Computed values

We ran DD-r²SCAN on the $\mathrm{v_{O}}$ defect in HZO (HfZrO$_4$) (space group Pc, monoclinic) (O site, 2 Hf + 2 Zr neighbours at a mean 2.19 Å, net moment 1 μB at charge -1 and 0 μB at charge -2) and found that its transition level above valence band (-1/-2) is 5.73 eV and its transition level below conduction band (-1/-2) is 0.60 eV.
When Zr on W's site beside O on Se's site in free-standing monolayer 2H-WSe2 is calculated with r²SCAN+rVV10 (remark: depends on the cell's size; such values missed their lab check), the transition level above valence band (+1/0) is -0.22 eV, the transition level below conduction band (+1/0) is 1.92 eV and the transition level relative to the vacuum level (+1/0) is -5.56 eV.
When the $\mathrm{P_{Al}}$ defect in alpha-aluminum oxide (space group R$\bar{3}$c, rhombohedral) (most stable configuration of each charge state) is calculated with DD-r²SCAN (remark: not checked against measurements), the transition level above valence band (+2/0) is 6.05 eV, the pressure coefficient of the transition level's height above the valence band (+2/0) is 30 meV/GPa and the pressure coefficient of the transition level's depth below the conduction band (+2/0) is 20 meV/GPa.
We ran DD-r²SCAN on a nearest-neighbor $\mathrm{Zn_{Si}}$–$\mathrm{O_{i}}$ pair in silicon (Si) (most stable configuration of each charge state) (remark: the pair may not be bound) and found that its transition level above valence band (-1/-2) is 0.94 eV, its pressure coefficient of the transition level's height above the valence band (-1/-2) is -3 meV/GPa and its pressure coefficient of the transition level's depth below the conduction band (-1/-2) is -14 meV/GPa.
When a nearest-neighbor $\mathrm{B_{C}}$–$\mathrm{B_{C}}$ pair in 3C-silicon carbide (most stable configuration of each charge state) is calculated with HSE06 hybrid DFT (remark: not checked against measurements), the transition level above valence band (0/-1) is 1.19 eV, the pressure coefficient of the transition level's height above the valence band (0/-1) is 9 meV/GPa and the pressure coefficient of the transition level's depth below the conduction band (0/-1) is -11 meV/GPa.
When free-standing 1T-SnSe$_2$ ML with OH in place of one Se atom is calculated with r²SCAN+rVV10 + spin-orbit coupling (remark: a shallow level, mostly set by the cell's size; depends on the cell's size; such values missed their lab check), the transition level above valence band (+1/0) is 0.74 eV, the transition level below conduction band (+1/0) is 0.34 eV and the transition level relative to the vacuum level (+1/0) is -5.56 eV.
When the $\mathrm{Si_{N}}$ defect in Al$_7$InN$_8$ (space group Cm, monoclinic) (ordered compound, not a random alloy, Wyckoff site 2a, 4 × Al at d$_{avg}$ = 1.94 Å) is calculated with HSE06 hybrid DFT (remark: the host's gap may be too narrow; not checked against measurements), the transition level above valence band (+1/0) is 1.94 eV, the transition level below conduction band (+1/0) is 2.61 eV, the transition level above valence band (0/-1) is 2.62 eV and the transition level below conduction band (0/-1) is 1.93 eV.
When V_Sn in free-standing monolayer SnS (puckered) is calculated with r²SCAN+rVV10 + spin-orbit coupling (remark: one charge is never the lowest in HSE06 (negative U); such values missed their lab check), the transition level above valence band (-1/-2) is 0.82 eV, the transition level below conduction band (-1/-2) is 0.96 eV and the transition level relative to the vacuum level (-1/-2) is -4.14 eV.
When the $\mathrm{Ni_{Zr}}$ defect in monoclinic zirconium dioxide is calculated with HSE06 hybrid DFT (remark: less sure for a partly filled d or f shell; the host's gap may be too narrow; this method missed its lab check), the transition level above valence band (+2/+1) is 0.75 eV, the transition level below conduction band (+2/+1) is 4.51 eV, the transition level above valence band (+1/-1) is 1.21 eV, the transition level below conduction band (+1/-1) is 4.06 eV, the transition level above valence band (-1/-2) is 1.39 eV and the transition level below conduction band (-1/-2) is 3.88 eV.
We ran HSE06 hybrid DFT on Hf adatom on a freestanding 2H-MoTe$_2$ monolayer (remark: such values missed their lab check) and found that its transition level above valence band (+2/+1) is -0.21 eV, its transition level below conduction band (+2/+1) is 1.78 eV and its transition level relative to the vacuum level (+2/+1) is -5.43 eV.
When Co on Mg's site in MgO (space group Fm-3m) is calculated with G₀W₀@r²SCAN + r²SCAN relaxation energies (remark: less sure for a partly filled d or f shell; the host's gap may be too narrow; not converged with the cell's size; not checked against measurements), the transition level above valence band (+2/+1) is 1.28 eV.
We ran HSE06 hybrid DFT on the $\mathrm{P_{Al}}$ defect in aluminum nitride (AlN) (remark: a charge may not be stable; the host's gap may be too narrow) and found that its transition level above valence band (-2/-4) is 5.53 eV and its transition level below conduction band (-2/-4) is 0.07 eV.